Task: estimate the PET-OMat-S (machine-learned potential) result for the (010) facet of Sn2SrBa2Sb4 [C2/m] (8.0 Å thick film).
Answer: surface energy σ 0.37 J/m²

Task: estimate the r2SCAN+SOC result for the (010) facet of LaBa3S4 [P2/c] (8.7 Å thick film) (remark: doubtful: it includes the strain energy of another functional's geometry).
Answer: surface energy σ 0.70 J/m²

Q: What does r2SCAN-L give for the (110) facet of Al2Ni2PtRu [P4mm] (9.9 Å thick film) (remark: doubtful: it includes the strain energy of another functional's geometry)?
A: The surface energy σ is 1.79 J/m².

Q: What does r2SCAN+D4 give for the (11-20) facet of CdBaOPo [P6_3mc] (4.5 Å thick film) (remark: doubtful: it includes the strain energy of another functional's geometry)?
A: The surface energy σ is 0.37 J/m².

Q: What does r2SCAN+SOC give for the (001) facet of BiZr8 [I4/mmm] (6.3 Å thick film) (remark: doubtful: it includes the strain energy of another functional's geometry)?
A: The surface energy σ is 1.49 J/m².

Q: What does SevenNet-l3i5 (machine-learned potential) give for the (110) surface of Hf5CoZn4 [P4/mmm] (9.1 Å film)?
A: The surface energy σ is 1.22 J/m².

Q: What does WC give for the (10-10) facet of Al3ZnSc3Si2 [P-62m] (17.4 Å thick film) (remark: doubtful: it includes the strain energy of another functional's geometry)?
A: The surface energy σ is 1.53 J/m².

Q: What does LDA give for the (010) facet of ordered Cd0.75Hg0.25O [Pmn2_1] (12.7 Å thick film) (remark: doubtful: it includes the strain energy of another functional's geometry)?
A: The surface energy σ is 0.92 J/m².

Q: What does PBEsol give for the (10-10) facet of NiTaSi [P-62m] (10.6 Å thick film)?
A: The surface energy σ is 3.04 J/m².

Task: estimate the EAM (force field) result for the (10-10) facet of Co2Mo [P6_3/mmc] (12.0 Å thick film).
Answer: surface energy σ 2.21 J/m²

Task: estimate the HISS result for the (010) facet of NiNbZrP [P2_1/m] (7.1 Å thick film) (remark: doubtful: it includes the strain energy of another functional's geometry).
Answer: surface energy σ 2.57 J/m²

Task: estimate the SevenNet-l3i5 (machine-learned potential) result for the (10-11) facet of Ni3Ge2 [R-3m] (8.3 Å thick film).
Answer: surface energy σ 1.09 J/m²